Computed values

IrCu2 (C2/m, #12); r2SCAN; single-crystal elastic constant C11 399 GPa; single-crystal elastic constant C12 138 GPa; single-crystal elastic constant C13 130 GPa; single-crystal elastic constant C22 361 GPa; single-crystal elastic constant C23 175 GPa; single-crystal elastic constant C33 300 GPa
defect chalcopyrite CdAl2Se4 (I-4); r2SCAN+rVV10; single-crystal elastic constant C16 -1.5 GPa
Na3Ga(HPO4)(PO4)(OH) (C2/m, #12); r2SCAN; single-crystal elastic constant C46 -5.2 GPa
LuU4O4S5 (I4/mmm); r2SCAN; single-crystal elastic constant C11 191 GPa; single-crystal elastic constant C12 72.7 GPa; single-crystal elastic constant C13 65.3 GPa; single-crystal elastic constant C33 156 GPa; single-crystal elastic constant C44 49.2 GPa; single-crystal elastic constant C66 84.9 GPa